DFT results

Formula  Symmetry  System  Method  Remark  Result
TiMnTe4  P-3m1  at 0.5 GPa  r2SCAN+rVV10  -  lowest zone-center optical phonon frequency (negative if imaginary) 23.99 cm-1
CdGaAlSSe$_{3}$  P1, No. 1  (001)-plane biaxial strain: +1%  HSE06 hybrid DFT  -  lowest zone-center optical phonon frequency (negative if imaginary) 66.47 cm-1
intermetallic LaMnGa  P4/nmm, No. 129  -  r2SCAN meta-GGA  not the ground state; doubtful  elastic stiffness c44 24.37 GPa; isotropic Poisson ratio (VRH) 0.262; polycrystalline longitudinal sound velocity 3.892 km/s; transverse elastic wave velocity in the polycrystal 2.209 km/s; Debye temperature derived from elastic moduli 254.7 K
Li2PbGeTeS2Se  Cm  -  HSE06 hybrid DFT  doubtful: the cell and its end members may not have kept one structure  alloy formation enthalpy from the Cm parent compounds Li$_{2}$PbGeS$_{3}$Se and Li$_{2}$PbGeTe$_{3}$Se 20.17 meV atom⁻¹